DFT results

- triclinic Ba2InSn8 (P-1, triclinic): r2SCAN unsigned quadrupole coupling constant (QCC) of In 309 MHz, highest-frequency In NQR line 50.7 MHz
- tetragonal La5ZnAl4 (P4/mmm, tetragonal): r2SCAN Fermi-level DOS projected onto La 5d orbitals (per eV per La atom) 0.71, Fermi-level DOS projected onto La 4f orbitals (per eV per La atom) 0.093, Fermi-level DOS projected onto Zn 3d orbitals (per eV per Zn atom) 0.018, Fermi-level DOS projected onto Al 3p orbitals (per eV per Al atom) 0.34